Simulation summary

Q: What does GGA-PBEsol give for rhombohedral CoNiO₃ (cobalt nickel oxide) (#148) (-4.5% biaxial (0001) strain at constant perpendicular cell length)?
A: The electronic density of states near the Fermi level (within about 0.2 eV) is 0.423 states/eV per atom, the spin polarization near the Fermi level is 73.14 %, the highest spin magnetic moment among all atomic sites is 0.680 μ_B and the direction-averaged in-plane stress σip (positive for tension) is -33.87 GPa.

Task: estimate the LDA result for a sheet of Ge.
Answer: electronic density of states near the Fermi level (within about 0.2 eV) 0.148 states/eV per atom

Q: What does GGA-PBE give for tetragonal intermetallic Mn₃Co₃Sn₂ (#115)?
A: The electronic density of states near the Fermi level (within about 0.2 eV) is 1.150 states/eV per atom, the spin polarization near the Fermi level is -49.63 % and the highest spin magnetic moment among all atomic sites is 2.834 μ_B.

Q: What does GGA-PBEsol give for HfCuTeSe (R3m) (at 8 GPa)?
A: The electronic density of states near the Fermi level (within about 0.2 eV) is 0.526 states/eV per atom and the average vF is 4.895 10⁵ m/s.

Q: What does revPBE give for orthorhombic VNbSi₂ (vanadium niobium silicide) (#47)?
A: The electronic density of states near the Fermi level (within about 0.2 eV) is 0.642 states/eV per atom and the average vF is 4.940 10⁵ m/s.

Q: What does rev-vdW-DF2 give for trigonal SnMoSe₄ (tin molybdenum selenide) (#156) (constrained to the SnMoS₄ lattice)?
A: The electronic density of states near the Fermi level (within about 0.2 eV) is 0.224 states/eV per atom.

Task: estimate the GGA-PBE result for orthorhombic intermetallic WCoPtNi (#47) (+1.6% (001) biaxial strain).
Answer: electronic density of states near the Fermi level (within about 0.2 eV) 1.358 states/eV per atom and average vF 2.194 10⁵ m/s

Q: What does GGA-PBE give for tetragonal Cu₆RuPdN₂ (copper ruthenium palladium nitride) (#123)?
A: The electronic density of states near the Fermi level (within about 0.2 eV) is 0.494 states/eV per atom and the spin polarization near the Fermi level is -66.71 %.

Task: estimate the GGA-PBE result for Pd (Fm-3m).
Answer: electronic density of states near the Fermi level (within about 0.2 eV) 2.249 states/eV per atom, average vF 2.744 10⁵ m/s, Hill-averaged shear modulus GH 43.30 GPa, Hill-averaged Young's modulus 119.6 GPa, elastic constant C11 200.7 GPa and elastic constant C12 152.1 GPa
Experimentally, it has a shear modulus of 50 GPa (fcc, 298 K, annealed), a Young's modulus of 117 GPa (99.5% purity), a C11 of 222.13 GPa (single crystal, 293 K, ultrasonic) and a C12 of 177.1 GPa (single crystal, 293 K, ultrasonic).

Task: estimate the PBE+rVV10L result for TiMoSe4 (P-6m2) (remark: doubtful).
Answer: electronic density of states near the Fermi level (within about 0.2 eV) 0.236 states/eV per atom

Q: What does GGA-PBEsol give for tetragonal intermetallic Ti₂TaNbRu₄ (#123) (+2.4% biaxial (001) strain at constant perpendicular cell length)?
A: The electronic density of states near the Fermi level (within about 0.2 eV) is 0.827 states/eV per atom and the direction-averaged in-plane stress σip (positive for tension) is 11.55 GPa.

Task: estimate the MS2 result for orthorhombic MoWGeSi₃ (#38).
Answer: electronic density of states near the Fermi level (within about 0.2 eV) 0.087 states/eV per atom

Q: What does r²SCAN give for cubic intermetallic TaRu₃ (#221)?
A: The electronic density of states near the Fermi level (within about 0.2 eV) is 1.058 states/eV per atom and the average vF is 5.065 10⁵ m/s.

Q: What does AM05 give for orthorhombic RuNbO₄ (ruthenium niobium oxide) (#65)?
A: The electronic density of states near the Fermi level (within about 0.2 eV) is 0.642 states/eV per atom, the spin polarization near the Fermi level is -40.70 % and the highest spin magnetic moment among all atomic sites is 0.716 μ_B.

Task: estimate the GGA-PBEsol result for hexagonal GaIn₂BTe₆ (#187).
Answer: electronic density of states near the Fermi level (within about 0.2 eV) 0.406 states/eV per atom

Task: estimate the GGA-PBE result for orthorhombic HfNbTi₂Si₄ (hafnium niobium titanium silicide) (#47) (+1.6% (100) biaxial strain).
Answer: electronic density of states near the Fermi level (within about 0.2 eV) 0.580 states/eV per atom, E(ε) − E(0) 5.061 meV per atom and direction-averaged in-plane stress σip (positive for tension) 3.002 GPa